{"compound": "tetragonal Al4 Hf2 Y1", "space_group": "I4/mmm, No. 139", "method": "HSE12s", "average DOS within approximately ±0.2 eV of the Fermi level [states/eV per atom]": 0.568}
{"compound": "rhombohedral Ir4 P4 S1 Se3", "space_group": "R3, No. 146", "method": "HSE", "ΔHf [eV per atom]": -0.9}
{"compound": "BiSe2", "space_group": "C2/m", "system": "-3.6% uniaxial strain along [010]", "method": "r2SCAN+D3(BJ)", "me* [m0]": 0.22}
{"compound": "tetragonal Ag1 Al2 Cu1 S4", "space_group": "I-42m, No. 121", "system": "P = 10 GPa", "method": "r²SCAN", "mh* (harmonic average over directions) [m0]": 0.651}
{"compound": "Y4IrS3", "space_group": "Cmmm", "method": "rSCAN", "remark": "doubtful: it includes the strain energy of another functional's geometry", "ΔHf [eV per atom]": -1.9}
{"compound": "TiCrAs", "space_group": "P-62m", "method": "MS-B86bl", "remark": "doubtful: it includes the strain energy of another functional's geometry", "ΔHf [eV per atom]": -0.6}
{"compound": "RhCo3Ni2Al6", "space_group": "I4/mmm", "method": "PBEsol+SOC", "net magnetic moment μ [μ_B/atom]": 0.1}
{"compound": "orthorhombic C1 Mg1 Sc3", "space_group": "Cmmm, No. 65", "method": "r²SCAN", "atomic volume [Å³/atom]": 20}
{"compound": "LaCoGa6", "space_group": "P4/mmm", "method": "LDA", "average DOS within approximately ±0.2 eV of the Fermi level [states/eV per atom]": 0.420}
{"compound": "monoclinic Al2 Au2 Se1 Te3", "space_group": "C2, No. 5", "method": "SevenNet-0 (machine-learned potential)", "GH [GPa]": 10.89, "Hill Young's modulus EH [GPa]": 30.39, "VRH Poisson's ratio": 0.396, "speed of sound (longitudinal, polycrystalline) [km s⁻¹]": 3.143, "polycrystalline transverse sound velocity [km s⁻¹]": 1.306, "Debye temperature from elastic wave velocities [K]": 142.2}
{"compound": "orthorhombic Co1 Ni1 Sc6", "space_group": "Pmmm, No. 47", "system": "-2.4% axial strain in the [010] direction", "method": "GGA-PBEsol", "net magnetic moment μ [μ_B/atom]": 0.0}
{"compound": "rhombohedral Cd1 O6 Sc2 Sn1", "space_group": "R3, No. 146", "system": "-0.5% axial strain in the [0001] direction", "method": "r2SCANh", "theoretical Eg [eV]": 4.1}
{"compound": "hexachlorobenzene (C6Cl6)", "method": "PET-OMat-S+D3(BJ) (machine-learned potential)", "atomic volume [Å³/atom]": 19}
{"compound": "orthorhombic Ag2 S2 Sn1 Te1", "space_group": "Cmc21, No. 36", "method": "HSE", "atomic volume [Å³/atom]": 28}
{"compound": "tetragonal Cd1 Se1 Te1 Zn1", "space_group": "P4/nmm, No. 129", "method": "LAK", "average DOS within approximately ±0.2 eV of the Fermi level [states/eV per atom]": 0.239}
{"compound": "rhombohedral Au1 Pd1 Sn6", "space_group": "R-3, No. 148", "method": "GGA-PBEsol", "remark": "without LO-TO splitting", "highest Γ-point phonon frequency [cm⁻¹]": 188}